Calculations on a (101)-oriented MnCaSb2 surface (space group P4/nmm) (11.9 Å film) with HSE06 (remark: not the ground state) yield a magnetization M of 1.11 Bohr magnetons per atom.